{"compound": "tetragonal TaF (tantalum monofluoride)", "space_group": "P4₂/m", "method": "DFT (r2SCAN)", "net magnetization [μB per atom]": 0.00}
{"compound": "hexagonal Y₃Co₁₃B₂", "space_group": "P6/mmm", "method": "DFT (r2SCAN)", "enthalpy of formation [eV per atom]": -0.16}
{"compound": "tetragonal BaFeSn", "space_group": "P4/nmm", "method": "DFT (r2SCAN)", "net magnetization [μB per atom]": 0.00}
{"compound": "defect chalcopyrite mercury thiogallate", "measured": "band gap = 2.84 eV (single crystal, photoelectric measurements)", "method": "DFT (r2SCAN)", "theoretical Eg [eV]": 2.05}
{"compound": "monoclinic Nb₅Co₄Ge", "space_group": "Cm", "method": "DFT (r2SCAN)", "enthalpy of formation [eV per atom]": -0.19}
{"compound": "orthorhombic CuGaMoO₅", "space_group": "Pca2₁", "method": "r2SCAN+rVV10", "theoretical Eg [eV]": 1.39}
{"compound": "ScMnSi", "space_group": "P-62m", "system": "(30-31) surface", "method": "DFT (r2SCAN)", "surface energy σ [J/m^2]": 1.81}
{"compound": "rhombohedral Li₂Bi₄Se₇", "space_group": "R3̄m", "method": "r2SCAN+D4", "shear elastic modulus [GPa]": 11, "modulus of elasticity in tension [GPa]": 29}